At the LDA level, a nanosheet of Sb2S3 (diantimony trisulfide) shows an electron effective mass m* of 0.19 m₀.
At the r2SCAN level, ZnInGaSe2Te2 [C2, No. 5] (remark: doubtful: the result may have an error that comes from the set-up or the analysis) shows an electron effective mass m* of 0.18 m₀.
According to r2SCAN+rVV10, Sn5S6 [C2/m] (remark: doubtful: the gap is so narrow that the bands may be inverted) has an electron effective mass m* of 0.48 m₀.
According to rVV10, a nanosheet of LiTlCl4 [C2/m, No. 12] (1L) has an electron effective mass m* of 0.57 m₀.
According to PBEsol+D3(BJ), a nanosheet of SbSeCl [R-3m, No. 166] (3-layer) has an electron effective mass m* of 0.18 m₀.
According to r2SCAN, Sn3Ge3N8 [Imm2] has an electron effective mass m* of 0.14 m₀.
At the PBEsol level, Sr3Ca3HfO8 [C2/m, No. 12] shows an electron effective mass m* of 0.67 m₀.
At the WC level, InSeO3F [P-1, No. 2] shows an electron effective mass m* of 0.67 m₀.
At the optPBE-vdW level, Cd4AsSe2I [I-42m, No. 121] shows an electron effective mass m* of 0.05 m₀.
At the rev-vdW-DF2 level, CsAg2BrCl2 [Cmcm, No. 63] shows an electron effective mass m* of 0.40 m₀.
According to PBEsol, BaTa2Se5S [Cm, No. 8] (remark: doubtful) has an electron effective mass m* of 1.09 m₀.
At the PBEsol level, MgGaAlSe2TeS [P1, No. 1] shows an electron effective mass m* of 0.22 m₀.